Crystal  Symmetry  System  Method  E_strain [meV/atom]  Average of the two in-plane principal stresses (tension taken as positive) [GPa]
coesite (SiO2)  C2/c  +2.25% biaxial strain in the (001) plane, other dimensions held  GGA-PBEsol  7.565  5.047